Calculations on a Ga atom (with a share of the trapped electrons; neighbours O at 1.91, 1.92 and 1.98 Å; nearest metal Ga at 2.60 Å; 1.38 Å from the defect) at an O vacancy (charge 0; the missing O was bonded to 3 Ga; nearest metals Ga at 1.4 Å, Ga at 1.6 Å, Ga at 2.0 Å, Ga at 2.8 Å and Zn at 3.1 Å) in a-Ga-Zn-O (cation ratio Ga:Zn = 5:1) with HSE06 ΔSCF on r2SCAN geometries (remark: not checked against measurements; a learned potential made the glass) yield a Ga 2p core-level binding energy shift relative to the Ga average in the defect-free film of -0.62 eV.